Q: What does PBEsol give for MnCrF$_{6}$ (space group R$\bar{3}$, rhombohedral)?
A: The electronic DOS in a window of about ±0.2 eV centered on the Fermi energy is 0.686 states/eV per atom, the electron spin polarization in an energy window around E$_{F}$ is 100 % and the largest single-site spin moment (m$_{max}$) is 3.885 μ_B.

Q: What does PBEsol give for V$_{4}$CrCN$_{4}$ (space group I4mm, tetragonal) (lattice fixed to that of Ti$_{4}$CrCN$_{4}$) (remark: doubtful)?
A: The electronic DOS in a window of about ±0.2 eV centered on the Fermi energy is 0.683 states/eV per atom, the electron spin polarization in an energy window around E$_{F}$ is -13.32 % and the largest single-site spin moment (m$_{max}$) is 2.264 μ_B.

Task: estimate the LDA (VWN) result for TlInSe (space group C2/m, monoclinic).
Answer: electronic DOS in a window of about ±0.2 eV centered on the Fermi energy 0.192 states/eV per atom

Q: What does PBEsol give for Rh$_{3}$Cu$_{7}$ (space group Cm, monoclinic)?
A: The electronic DOS in a window of about ±0.2 eV centered on the Fermi energy is 0.815 states/eV per atom.